Simulation summary

## SnSi13 [I-4m2], neutral Si vacancy (site 3 of 7), 28-atom cell, Sn-rich
HSE06 results
remark: doubtful: it includes the strain energy of another functional's geometry
defect formation energy: 3.75 eV

## BaS2 (barium disulfide) [#15], tellurium replacing sulfur (Te_S), 1 out of 16
PBEsol results
substitution energy: 0.80 eV

## Ga2Se5 [#12]
rVV10 results
hole mass (harmonic mean over directions): 0.768 m_e
shear modulus (Hill average): 14.18 GPa
Young's modulus (Hill average): 35.61 GPa
Poisson's ratio (Hill average): 0.255

## ordered CdS0.75Te0.25 (11-20) surface [#160], 8.5 Å thick
HSE06 results
theoretical smallest direct gap: 2.215 eV

## GeSb2Se4 [#160], neutral native antimony interstitial (Sb_i), pure-element reservoirs, 28-atom supercell
vdW-DF-C09 results
remark: doubtful: it includes the strain energy of another functional's geometry
defect formation energy: 2.68 eV

## scheelite gadolinium niobate (001) surface, 8.3 Å thick
PBEsol results
ionization potential: 7.13 eV

## Mg2ZnO3 [Ama2], (010) surface, 11.9 Å film
HSE06 results
theoretical band gap: 3.74 eV

## Mo3S5Se [#156], neutral antisite molybdenum on the sulfur sublattice (Mo_S) (site 3 of 5), 36-atom host supercell
DD-RSH-CAM results
theoretical widest gap near the Fermi level: 0.437 eV
theoretical gap between filled and empty levels: 0.437 eV
net spin moment of the cell: 2 μB
largest spin moment on one atom: 2.263 μB